Formula & Case & Theory & Remark & Transition level above valence band of Si (0/-1) [eV] \\
\hline
H_i near the SiO$_2$/Si(001) interface in model 2 & bonded to 2 Si (charge +1) or 1 Si (charge -1), 0.1 Å into Si from interface 2 & TASK & one site in one model; one charge is only metastable; the same calculation in HSE06 missed its lab check & 1.01 \\